Calculated properties

[DFT-HSE06] θ-aluminum(III) oxide (space group C2/m), vacancy-H pair (Va_Al–Hᵢ), charge 0, spin 1, on the Al site with 4 O at a mean 1.77 Å, about C1 symmetry, nucleus: H with 1 O at 0.97 Å, part of the defect, 6.21 Å from the atom with the most spin: isotropic component of the ¹H hyperfine tensor = -0.06 MHz, electron–nuclear dipolar coupling A_dip of ¹H (A∥ = A_iso + 2A_dip) = 1.71 MHz, atomic spin population (Voronoi partitioning) = 0.001 electrons
[r2SCAN on HSE06 geometries] zirconium(IV) silicate (space group I4₁/amd), La-H pair (La_Zr–Hᵢ), charge +1, spin 1/2, about C1 symmetry, nucleus: H with 1 O at 0.99 Å, part of the defect, 5.44 Å from the atom with the most spin (remark: this charge is never the stable one): isotropic component of the ¹H hyperfine tensor = 0.03 MHz, electron–nuclear dipolar coupling A_dip of ¹H (A∥ = A_iso + 2A_dip) = 0.40 MHz, atomic spin population (Voronoi partitioning) = 0.000 electrons